cubic perovskite BaTiO3 (-3% axial strain in the [111] direction) was studied in GW (G0W0 from PBE), where its theoretical smallest direct gap equals 2.976 eV. Experimentally, unstrained BaTiO3 (Pm-3m) has a band gap of 3.41 eV (thermal gap from high-temperature equilibrium conductivity (above 600 C), conductivity minimum vs PO2). Within DFT-LDA, cubic ZnS (-1.2% (001) biaxial strain) is found to have a theoretical smallest direct gap of 2.136 eV. When unstrained ZnS (zinc blende, F-43m) is measured, the band gap is 3.68 eV (direct, bulk).